TiVRh6 (space group No. 123) was studied in r²SCAN, where its C11 equals 415 GPa, its C12 equals 192 GPa, its C13 equals 190 GPa, its C33 equals 415 GPa, its C44 equals 197 GPa and its C66 equals 199 GPa.
Within r2SCAN+rVV10, AgInGeSe4 (space group I-4) is found to have a C16 of 0.0 GPa.
LaMnZn11 (space group C2/m) was studied in r²SCAN, where its C46 equals 1.4 GPa.
FeNi3 (space group No. 44) was studied in r²SCAN, where its C11 equals 294 GPa, its C12 equals 125 GPa, its C13 equals 188 GPa, its C22 equals 370 GPa, its C23 equals 123 GPa and its C33 equals 324 GPa.
BaCa2(AsO4)2 (space group No. 148) was studied in r²SCAN, where its C15 equals -6.5 GPa.
Within r2SCAN+rVV10, CrTiSe4 (space group No. 10) is found to have a C46 of 5.2 GPa.
Pt6Cu5As (space group No. 71) was studied in r²SCAN, where its C44 equals 71.8 GPa, its C55 equals 93.5 GPa and its C66 equals 76.2 GPa.
Ta5Ni (space group No. 12) was studied in r²SCAN, where its C11 equals 282 GPa, its C12 equals 190 GPa, its C13 equals 146 GPa, its C22 equals 276 GPa, its C23 equals 160 GPa and its C33 equals 313 GPa.